Formula; Space group; System; Theory; Remark; Maximum zone-center phonon frequency (no LO-TO splitting) [cm-1]
Cd2AgCuBa2S5; Cm, no. 8; (001) plane strained biaxially by +0.75%; MACE-MPA-0+D3(BJ) (machine-learned potential); without LO-TO splitting; 289
FeK2GeTe4; I-42m, no. 121; +0.5% axial strain in the [001] direction; r2SCAN; without LO-TO splitting; 257
ZrTiNi intermetallic; P4/nmm, no. 129; -; HSE06; without LO-TO splitting; 312
TiTa3Si2; Fmm2; +1.5% biaxial strain in the (001) plane; PET-OMat-S (machine-learned potential); without LO-TO splitting; 395
AuPd2Al4; Cmmm; -; PBEsol; without LO-TO splitting; 339
Nb2Ta intermetallic; C2/m, no. 12; -; HSE06; without LO-TO splitting; 192
C2MgN2S2; P21/c; on the lattice of C2HgN2S2; MACE-MPA-0+D3(BJ) (machine-learned potential); without LO-TO splitting; 2124
lithium ruthenium oxide (LiRuO3); P21/m, no. 11; -; PBEsol; without LO-TO splitting; 797